Within r2SCAN meta-GGA, an interstitial magnesium atom in Ta₂C (P-3m1) (remark: not checked against measurements) is found to have a dissolution energy of Mg, referenced to bulk Mg of 7.32 eV.

Within transition-state theory on PBEsol with r²SCAN+rVV10's prefactor, Al/Al(111), single adatom at a B-type step with alternating Al and Ta edge atoms (remark: the same calculation in r2SCAN+rVV10 missed its lab check on barriers; the added element's arrangement is assumed; only a scale, as the barrier is under 3 kT) is found to have an intralayer hop rate per path on the terrace, 25 °C of 2.3e+12 s⁻¹, an intralayer hop rate per path on the terrace, 100 °C of 2.3e+12 s⁻¹, an intralayer hop rate per path on the terrace, 250 °C of 2.4e+12 s⁻¹ and an intralayer hop rate per path on the terrace, 400 °C of 2.5e+12 s⁻¹.

Within TASK, O vacancy with added S near the amorphous La₂O₃/amorphous SiO₂ interface (1.8 Å from interface 1 on the amorphous La₂O₃ side) (remark: one site in one model; a metastable level in HSE06; the defect moves or rebonds away from this site; includes a wider rearrangement of the stack; an unsure charge correction; its depth differs with its charge; the same calculation in HSE06 missed its lab check) is found to have a +4/+3 trap level above the valence band edge of amorphous La₂O₃ of 2.68 eV and a +2/+1 trap level above the valence band edge of amorphous La₂O₃ of 2.01 eV.

Within r²SCAN molecular dynamics, one impact of a neutral 25 eV Ar atom on alpha-cristobalite SiO₂ (101) (chlorine coverage: 4.9 atoms/nm²) (perpendicular impact on a slab at 0 K, lateral offsets of 1.52 Å from Cl lying 1.5 Å above the uppermost host atom and 1.48 Å from Si lying 0.5 Å below it, depth positive below that atom) (remark: one trajectory, not a mean) is found to have a projectile–nearest-atom separation at 34 fs of 2.30 Å, a projectile–nearest-atom separation at 42 fs of 2.39 Å, a projectile–nearest-atom separation at 58.5 fs of 2.17 Å, a projectile–nearest-atom separation at 83.8 fs of 2.19 Å, a projectile–nearest-atom separation at 115.4 fs of 2.16 Å and a projectile–nearest-atom separation at 198.5 fs of 2.58 Å.

Interstitial nitrogen (Nᵢ) diffusion in WSi₂ (I4/mmm) (direction of maximum diffusivity, lying in (001), in 1 bar NH₃ + 1 bar H₂, extrapolated from the dilute limit ignoring compound formation) was studied in PBEsol + harmonic transition-state theory on rescaled r²SCAN geometries and vibrations (remark: not checked against measurements), where its log₁₀[Φ/(atoms m⁻¹ s⁻¹)] at 100 °C equals -38.2, its log₁₀[Φ/(atoms m⁻¹ s⁻¹)] at 400 °C equals -10.9 and its log₁₀[Φ/(atoms m⁻¹ s⁻¹)] at 800 °C equals 2.0.

Within r2SCAN meta-GGA, substitutional Sb on the Al site at the Sb-core 30° Shockley partial in AlSb (F-43m) (Burgers vector 1/6⟨112⟩, line along ⟨110⟩, glide plane (111), core structure: glide set, with its core atoms paired along the line, one defect per 17.5 Å of line) (remark: not checked against measurements) is found to have a +2/+1 charge-state transition energy in the bulk crystal, away from the dislocation, referenced to the bulk valence band edge of 0.28 eV and a +1/0 charge-state transition energy in the bulk crystal, away from the dislocation, referenced to the bulk valence band edge of 0.71 eV.

Within DD-PBE0 on HSE06 geometries, tellurium on the oxygen site in bixbyite In₂O₃ (Ia-3) (charge +1, spin 1/2, about C1 symmetry, nucleus: In with 5 O at 2.08 to 2.28 Å and 1 Te at 3.06 Å, 3.06 Å from the atom with the most spin) (remark: this charge is never the stable one) is found to have a NQCC of ¹¹⁵In of 172 MHz and a net spin within the atom's Voronoi cell of 0.086 electrons.

Within harmonic transition-state theory on optB88-vdW//rev-vdW-DF2, the reaction Ti(HN(CH3)2)(N(CH3)2)2Cp(NH)* → Ti(N(CH3)2)2Cp(NH)* + HN(CH3)2* on N/Ti-terminated TiN(100) (remark: the same calculation in rev-vdW-DF2 missed its lab check on barriers; only an estimate, as no saddle converged) is found to have a 200 °C forward rate constant, log10(k/s⁻¹) of 11.9, a 300 °C forward rate constant, log10(k/s⁻¹) of 12.3, a 400 °C forward rate constant, log10(k/s⁻¹) of 12.6 and a base-10 logarithm of the per-site reverse rate constant in s⁻¹ at 300 °C and unit coverages of 6.9.

Within ωB97M-V//ωB97X-D3(BJ), the homogeneous gas-phase protolytic reaction between WO₂Cl₂ and CH₃CH₂OH producing WO₂(CH₃CH₂O)Cl and HCl (remark: this method missed its lab check on transition metals' reaction enthalpies) is found to have a H(products) − H(reactants) at 298 K of -7.1 kJ/mol, a Gibbs free energy of the products relative to the reactants at 100 °C and 1 bar of -0.7 kJ/mol, a Gibbs free energy of the products relative to the reactants at 200 °C and 1 bar of 1.6 kJ/mol, a Gibbs free energy of the products relative to the reactants at 300 °C and 1 bar of 3.9 kJ/mol and a Gibbs free energy of the products relative to the reactants at 400 °C and 1 bar of 6.3 kJ/mol.

Within optB88-vdW on rev-vdW-DF2 geometries, an ordered monolayer of the alkyne C14H26 (R-C≡CH → RCC* + ½ H2, R = dodecyl) on (111) face of bare silver (packing density 5.56 molecules/nm², 2 per supercell) (remark: this kind of calculation missed its lab check; such changes were mostly too negative; noisy by about 0.05 eV) is found to have a ΔΦ of -1.64 eV.

the product complex of the gas-phase ligand exchange Al(CH3)2Cl + Al(N(CH3)2)3 → Al(N(CH3)2)(CH3)2 + Al(N(CH3)2)2Cl (in the singlet electronic state) was studied in ωB97X-D3(BJ), where its Al-Cl internuclear distance for the bond formed in going from reactants to products equals 2.14 Å and its Al-Cl Mayer bond order (bond formed by the reaction) equals 1.14.

CH₂NH₂(ads) → CH₂NH(ads) + H(ads) on the Pt(111) surface was studied in r²SCAN+rVV10//rev-vdW-DF2 (remark: the same calculation in rev-vdW-DF2 missed its lab check), where its activation barrier relative to the adsorbed reactant equals 1.33 eV.

Gold diffusion via vacancies in V₂N (P-31m) (substituting for V, as a complex with a vacant V site) was studied in RPBE on r²SCAN geometries (remark: not checked against measurements; activation energies built on it missed their lab check), where its in-plane migration barrier, (001) plane equals 3.05 eV, its upper bound on the migration barrier for three-dimensional diffusion equals 3.23 eV and its highest saddle-point energy for solute jumps, relative to the most stable solute–vacancy pair equals 3.05 eV.

Within DFT (PBEsol), GB diffusion of Cu in the Σ5 (210)[001] symmetric tilt GB of fcc Ir (remark: the same calculation in r2SCAN missed its lab check) is found to have a Q along [001] (formation + migration) of 2.21 eV, a Q along [1-20] (formation + migration) of 2.92 eV, a change in diffusion activation energy from bulk to boundary (direction of lowest activation energy) of -2.16 eV and a difference between grain-boundary and bulk activation energies plus segregation energy (lowest-barrier direction) of -2.36 eV.

O-adlayer-covered stepped Ru(10-15) (O at a coverage of 14.8 × 10¹⁸ atoms m⁻²) was studied in BEEF-vdW on rescaled rev-vdW-DF2 geometries (remark: the same calculation in rev-vdW-DF2 missed its lab check on pure metals), where its average O adsorption energy referenced to gaseous H₂O less H₂, negative if exothermic equals 0.28 eV.

the first intermediate in the aqueous cleavage of the B-O bond of B(OH)2-OSi(OH)3 (a cluster model of borosilicate glass) by HF2⁻ (6 further explicit waters, etchant at 1 mol/L, associative path; at this point: adduct) was studied in ωB97M-V/SMD//B3LYP-D4, where its Wiberg bond index of the B–O bond to the leaving group equals 0.77, its intrinsic atomic orbital partial charge on the central boron atom equals 0.92 e, its leaving O atom charge (IAO) equals -0.90 e and its WBI of the newly formed B–F bond equals 0.65.